First-principles data

Compound & Space group & System & Method & Remark & Result \\
\hline
Mo(110)-(2×1) with 0.5 ML of O in threefold hollow sites & - & Hf atom (bonded to 4 F, and to 2 O of the surface) of intact adsorbed HfF4, surface coverage 0.89 nm⁻² & r²SCAN+rVV10 & - & minimum bond distance r$_{min}$(Hf–F) 1.89 angstrom; largest bond length d(Hf–F) 2.04 angstrom; shortest Hf–O bond length to the surface 2.24 angstrom; Hf-O bond length to surface (max) 2.27 angstrom; height h above the top non-H atom of the adsorbate-free slab 1.8 angstrom \\
α-cristobalite SiO$_2$ (101) with silanol number α$_{OH}$ = 4.9 nm⁻² (single silanols) & - & C atom (in C4H15HfN2O3Si; bonded to 3 H and N; C-N 1.47 Å; one of 3 alike) of the adsorbed product of the step Hf-O-H* + SiH(NMe2)3 → Hf-O-SiH(NMe2)2* + HNMe2 (earlier: HfCl4 binds at O-H and loses Cl as HCl, then H2O replaces the grafted group's Cl with OH, releasing HCl (three times)), surface coverage 0.61 nm⁻² & r²SCAN ΔSCF on r²SCAN+rVV10 geometries & not checked against measurements; the product may have lower forms & C 1s core-level shift relative to C bonded to 3 H and N in gas-phase SiH(NMe2)3 0.64 eV; initial-state contribution to the C 1s core-level shift relative to C bonded to 3 H and N in gas-phase SiH(NMe2)3 1.21 eV; final-state (screening) part of the C 1s shift (relative to C bonded to 3 H and N in gaseous SiH(NMe2)3) -0.57 eV \\
GaMe3 adsorbed on hydroxylated monoclinic HfO2(001), with 7.6 bridging OH per nm² & - & coverage 0.95 per nm², intact & rev-vdW-DF2//r²SCAN+rVV10 & not checked against measurements & adsorption energy, negative when adsorption is favourable -0.87 eV \\
fluorinated β-Ga2O3(010), with 11.6 F per nm² & - & reaction Ga* + 3 F* + pyridine(g) → Ga vacancy + GaF3(py)(g) (py = pyridine) at a top Ga atom (originally bonded to 3 F and 2 O), 1.37 nm² cell & rev-vdW-DF2//r²SCAN+rVV10 & not checked against measurements; the surface is metastable, as it has a lower form & overall ΔE per removed atom 2.31 eV \\
In-Ga-Zn oxide (amorphous, 1:3:6 metal atomic ratio) & - & Zn atom (bonded to 4 O; to 5 O without the defect; 2.49 Å from the defect) at an O vacancy (charge 0; the missing O was bonded to 1 Ga and 3 Zn; nearest metals Zn at 2.1 Å, Zn at 2.1 Å, Zn at 2.5 Å, Ga at 2.6 Å and Ga at 3.1 Å) & LAK on r²SCAN geometries & such values missed their lab check; a learned potential made the glass & ⁶⁷Zn quadrupolar coupling constant C_Q 27.9 MHz \\
Cu2O(100) with 5.6 bridging OH per nm² (a model of copper's native oxide) versus amorphous HfO2 with 6.7 OH per nm² & - & initial uptake of tetrakis(dimethylamido)hafnium after the inhibitor butylphosphonic acid (100 Pa; a layer with a one-molecule gap in each cell wherever it stays), precursor at 10 Pa & transition-state theory on optB88-vdW//r²SCAN+rVV10 (no better than guessing on published processes) & r2SCAN+rVV10 missed its lab check on sticking probabilities; first steps on ideal surfaces, not a film's selectivity; one patch of a glass that a learned potential made; the limits are for a further step that takes 1 s or no time; this approach missed its lab check on selectivity; uptake on HfO2 may be too high; uptake on oxidised Cu is rough & lower bound of log10 of the oxidized-Cu-to-HfO$_2$ uptake-rate ratio at 350 °C -21.3; log10(r$_{ox}$-Cu/r_HfO$_2$) upper bound (350 °C) -19.7 \\
the gas-phase ion-pair formation e⁻ + GaH(OH)2 → GaH(OH)⁺ + OH⁻ + e⁻ & - & - & ωB97M-V//ωB97X-D3(BJ) & not checked against measurements & thermodynamic threshold energy at 0 K 9.97 eV \\
the aqueous cleavage of the Si-O bond of Si(OH)-O at a corner of the prism Si6O9, on the edge between its two triangles, whose other corners bear H (a cluster model of SiO2) by F⁻ & - & 3 further explicit waters, etchant at 1 mol/L, associative path & ωB97M-V/C-PCM//B3LYP-D4 & this method missed its lab check & ΔG of the reactant complex vs. separated reactants (25 °C) 12.2 kJ mol⁻¹; ΔG$_{TS1}$ relative to the sum of the isolated reactants (Si–F bond making, T = 25 °C) 37.7 kJ mol⁻¹; ΔG(separated reactants → intermediate adduct) at 25 °C 12.5 kJ mol⁻¹; Gibbs free energy change ΔG on going from the separated reactants to the second TS (Si–O scission) at 25 °C 52.6 kJ mol⁻¹; G(product complex) − G(separated reactants) at 25 °C 13.1 kJ mol⁻¹ \\
β-Ga2O3 (C2/m) with Hf on 1.67% of the Ga sites (6.3×10²⁰ cm⁻³) & - & periodic array of neutral dopants, site beside 6 O, at the undoped r2SCAN lattice, no spin-orbit coupling & TASK on r²SCAN geometries & not checked against measurements & E$_F$ relative to the CB edge (undoped host, equal number of excess electrons, jellium countercharge) 0.776 eV \\
[MoCl(OH)$_5$]²⁻ in aqueous solution & - & oct., spin mult. 3 & ωB97M-V/SMD//B3LYP-D4 with 12 explicit outer waters & - & net IAO charge on the outer-sphere waters -0.68 e \\
SrSn3 & R-3m & r2SCAN structure & r²SCAN & - & mean Fermi velocity v$_F$ 6.31 ×10⁵ m/s \\
ruthenium metal & P6$_3$/mmc, hexagonal & constant hydrostatic P = 4 GPa, tension ∥ [0001], other σ$_{ij}$ relaxed, σ and ε referenced to the state under P alone & r²SCAN & past the first instability in r2SCAN & true axial stress σ$_t$ under 10% tensile strain 46.2 GPa; true axial stress σ$_t$ under 12.5% tensile strain 52.3 GPa; true axial stress σ$_t$ under 15% tensile strain 55.4 GPa; true axial stress σ$_t$ under 17.5% tensile strain 56.1 GPa; true axial stress σ$_t$ under 20% tensile strain 55.6 GPa; true axial stress σ$_t$ under 22.5% tensile strain 54.6 GPa \\
β-silicon nitride & P6$_3$/m, hexagonal & Au atom occupying a Si lattice site, total spin moment of 2 μB in the +1 charge state and 1 μB in the 0 charge state & DD-r²SCAN & the spin is unsure; such values missed their lab check & vertical emission energy for radiative electron capture at charge state +1 5.44 eV; optical ionization energy (vertical) for electron detrapping from charge 0 6.68 eV; vertical optical emission energy, defect to valence band, charge 0 before capture 0.28 eV; vertical hole photoionization energy of the defect in charge state +1 1.51 eV \\
Eu-doped polar orthorhombic HfO$_2$ (Pca2₁) with Eu on 12.5% of cation sites and charge-compensating vacancies on 3.12% of O sites & - & fully relaxed (zero stress), one Hf$_{28}$Eu$_4$O$_{62}$ SQS realization, single ferroelectric domain, Voigt axes 1 ∥ long lattice vector and 3 ∥ P counted from fluorite & HSE & not checked against measurements & piezoelectric tensor element e33 -0.78 C/m2; piezoelectric tensor element e31 -0.76 C/m2; piezoelectric tensor element e32 -1.05 C/m2; piezoelectric tensor element e15 0.03 C/m2; piezoelectric tensor element e24 0.56 C/m2 \\
first transition state in the aqueous cleavage of the Si-O bond of Si(CH3)3-OSiH3 (a cluster model of a low-k organosilicate) by F⁻ & - & 3 further explicit waters, etchant at 1 mol/L, associative path; at this point: Si-F forms & B3LYP-D4/C-PCM & - & Si–O_LG distance (LG: leaving group) 1.771 angstrom; imaginary-mode frequency ν$_i$ (magnitude) 114 1/cm; Si···F distance for the bond being formed 2.283 angstrom; angle θ between the incipient bond and the bond to the leaving group (LG) 173 degrees \\
iridium & Fm$\bar{3}$m, cubic & randomly located boron interstitial defects (B_i), N$_{defects}$/N$_{sites}$ = 2.9/100, static ions, directional average & PBEsol + Kubo-Greenwood & not checked against measurements; spin-orbit coupling, which is left out, would probably raise it & ρ$_0$ 5.4 μΩ cm; residual electrical resistivity normalized by defect concentration 1.9 μΩ cm per % of sites \\
bixbyite In2O3 & Ia-3 & Cr on In's site, charge 0, spin 3/2, on the In site with 6 O at a mean 2.18 Å, about S6 symmetry, nucleus: O with 1 Cr at 2.05 Å and 3 In at 2.16 to 2.23 Å, 2.05 Å from the atom with the most spin, mean of 6 alike & DD-PBE0 on HSE06 geometries & - & ¹⁷O hyperfine coupling (A$_{xx}$ + A$_{yy}$ + A$_{zz}$)/3 2.37 MHz; ¹⁷O dipolar hyperfine coupling T (A∥ = a$_{iso}$ + 2T) 1.15 MHz; ¹⁷O nuclear quadrupole coupling e²Qq/h 1.55 MHz; site spin magnetisation (Voronoi-cell integration) 0.005 electrons \\
Br–Ru pair (neutral atoms, isolated) & - & lowest-energy electronic solution found, classical scattering integral over the repulsive part of the pair potential, energy as E$_{CM}$ & scalar-relativistic LDA & not checked against measurements & momentum transfer cross-section σ$_{mt}$ at a collision energy of 100 eV 4.48 Å²; momentum transfer cross-section σ$_{mt}$ at a collision energy of 300 eV 2.92 Å²; momentum transfer cross-section σ$_{mt}$ at a collision energy of 1000 eV 1.60 Å²; momentum transfer cross-section σ$_{mt}$ at a collision energy of 3000 eV 0.841 Å² \\
YWC$_2$ & Pnma, orthorhombic & at the r2SCAN equilibrium geometry, lattice constants ordered b < a < c & LAK + Boltzmann transport with a constant mean free path & the same calculation in r2SCAN missed its lab check; the mean Hall coefficient's sign depends on the scattering that is assumed; so anisotropic that a polycrystal's value can lie far from the mean & apparent carrier conc. n$_{Hall}$ at 295 K (from magnitude of avg. R$_H$) 2.63 ×10²² cm⁻³; Hall mobility μ$_H$ at 295 K per nanometer of mean free path 1.08 cm²/Vs \\
a free-standing (010) film of 8 cation layers cut from polar orthorhombic (Pca21) Hf0.5Zr0.5O2 & - & polar axis c, Hf and Zr in alternate planes, with 2 H2O taken up on each face per 27 Å² cell & PBEsol on r²SCAN+rVV10 geometries & not checked against measurements; sensitive to the arrangement of H & size of the vacuum-level shift from one face to the other 0.00 eV \\
amorphous ternary oxide containing gallium and zinc in a mole ratio of 1 to 1 & - & O vacancy (charge +1; the missing O was bonded to 2 Ga and 1 Zn; nearest metals Ga at 1.9 Å, Ga at 1.9 Å, Ga at 3.5 Å, Ga at 3.6 Å and Zn at 3.6 Å) & HSE06 on r²SCAN geometries & not checked against measurements; a learned potential made the glass; the structure isn't a minimum in HSE06; this form is never the stable one in HSE06 & In, Ga and H hyperfine-induced ESR width (SD of the full spectrum about its centre) 66.3 mT; residual In, Ga and H hyperfine-induced ESR width without the dominant nucleus (SD of the full spectrum about its centre) 22.4 mT; effective fraction of the ~160-atom cell over which the spin is delocalised (participation ratio) 0.039 \\
amorphous InGaZnO4 & - & Zn atom (bonded to 4 O at 1.89 to 1.99 Å), defect-free, quenched sample 4 & r²SCAN & such values missed their lab check; a learned potential made the glass & ⁶⁷Zn quadrupolar coupling constant C_Q 22.3 MHz; EFG asymmetry parameter η 0.40 \\
freestanding rutile-type TiO$_2$ (P42/mnm) nanosheet with (001) faces and a thickness of 10 cation layers & - & biaxially strained by +2%, no adsorbates & r²SCAN+rVV10 & not checked against measurements & σ$_{11}$ for bulk material strained to match the film (axis 1 along the 4.68 Å in-plane cell edge, tension positive) 7.26 GPa; σ$_{22}$ for bulk material strained to match the film (axis 2 in-plane and perpendicular to the 4.68 Å cell edge, tension positive) 7.26 GPa; magnitude of the in-plane shearing stress parallel to the cell's 4.68 Å side in a bulk crystal under identical strain 0.17 GPa; surface stress f along the 4.68 Å cell axis (f > 0 for tension) 0.44 N/m; surface stress component perpendicular to the 4.68 Å axis (positive in tension) 0.43 N/m; magnitude of the surface shear stress along the 4.68 Å cell edge 0.01 N/m \\
amorphous In-Ga-Zn oxide (In:Ga:Zn = 1:2:1) & - & O atom (bonded to 1 In, 2 Ga and 1 Zn; 2.94 Å from the defect) at interstitial H (charge -1; as H on metal; nearest metals Ga at 1.6 Å, Ga at 2.4 Å, Ga at 2.7 Å, Ga at 2.8 Å and Zn at 3.4 Å) & HSE06 on r²SCAN geometries & such values missed their lab check; a learned potential made the glass; usually not the lowest form at this charge & electric quadrupole coupling constant C_Q of the O-17 nucleus 1.89 MHz \\